Simulation summary

InScGe₂O₇ (No. 5) by DFT-r2SCAN -> ΔH_f -2.30 eV/atom
ordered Ba₀.₂Sr₀.₂Ca₀.₆Te (No. 8) by rev-vdW-DF2 (remark: doubtful: it includes the strain energy of another functional's geometry) -> ΔH_f -1.71 eV/atom
BaMgPt₂In (No. 119) by DFT-HSE06 -> ΔH_f -0.83 eV/atom
TiTaCSe₂ (No. 156) by DFT (LDA) -> ΔH_f -0.97 eV/atom
Sr₄CdCuP₂As₂ (No. 6) by SCAN (remark: doubtful: it includes the strain energy of another functional's geometry) -> ΔH_f -0.93 eV/atom
SnPb₂S₂I₂ (No. 12) by r²SCAN+SOC -> ΔH_f -0.62 eV/atom
BeCd₂S₃ (No. 156) by DFT-r2SCAN -> ΔH_f -0.83 eV/atom
Ca₂Zn₃SSe₄ (No. 160) by DFT (LDA) -> ΔH_f -1.06 eV/atom
La₃NbO₇ (No. 63) by optB86b-vdW (remark: doubtful: it includes the strain energy of another functional's geometry) -> ΔH_f -3.56 eV/atom
Ta₂MnVPt₄ (No. 65) by SevenNet-l3i5 (machine-learned potential) -> ΔH_f -0.58 eV/atom
Ti₂MoSn (No. 63) by AM05 (remark: doubtful: it includes the strain energy of another functional's geometry) -> ΔH_f -0.37 eV/atom
ordered Cs₁.₅Rb₁.₅AuBr₂ (No. 12) by DFT-r2SCAN -> ΔH_f -1.49 eV/atom
PtGaAgZn (P4mm) by DFT-HSE06 -> ΔH_f -0.20 eV/atom
AgGeP (No. 160) by WC (remark: doubtful: it includes the strain energy of another functional's geometry) -> ΔH_f 0.22 eV/atom
Ba4Zr3PbO12 (Im-3m) by r²SCAN+rVV10 -> ΔH_f -3.26 eV/atom
yttrium fluoroselenide (No. 129) by DFT-HSE06 -> ΔH_f -2.64 eV/atom
Y₂Ir₃Cu (No. 166) by MACE-MPA-0 (machine-learned potential) -> ΔH_f -0.67 eV/atom
BeCa₃O₄ (No. 121) by MS-PBEl -> ΔH_f -2.55 eV/atom
Li₂GeTe₃ (No. 44) by PET-OMat-S (machine-learned potential) -> ΔH_f -0.52 eV/atom
Mg₂YPd₂ (No. 139) by DFT-HSE06 -> ΔH_f -0.74 eV/atom
SrAg₂Si₂ (No. 139) by DFT-PBEsol -> ΔH_f -0.36 eV/atom
ScZnAsO (No. 129) by LAK (remark: doubtful: it includes the strain energy of another functional's geometry) -> ΔH_f -1.80 eV/atom
CsKAgAs (No. 40) by DFT-PBEsol -> ΔH_f -0.35 eV/atom
Y₃Zr (No. 25) by DFT-PBEsol -> ΔH_f 0.08 eV/atom
Hg₃BiClI₂ (No. 6) by DFT-PBEsol -> ΔH_f -0.32 eV/atom
MoNi3 (P63/mmc) by DFT (LDA) -> ΔH_f -0.09 eV/atom
Y4Sc2WO12 (P1) by DFT-r2SCAN -> ΔH_f -3.61 eV/atom
zinc telluride (No. 87) by vdW-DF3-opt2 -> ΔH_f -0.24 eV/atom [experiment: ZnTe (F-43m): formation enthalpy = -117.6 kJ/mol]
Ti2Ni (I4/mmm) by MS2 (remark: doubtful: it includes the strain energy of another functional's geometry) -> ΔH_f -0.28 eV/atom [experiment: Ti2Ni (Fd-3m): formation enthalpy = -20 kcal/mol (298 K)]
Ge₂SO₃ (No. 8) by rVV10 -> ΔH_f -1.14 eV/atom
Mo4Ir3Pt (Cmm2) by r²SCAN+SOC -> ΔH_f -0.35 eV/atom
RuPtAl₂ (No. 47) by DFT-HSE06 -> ΔH_f -1.13 eV/atom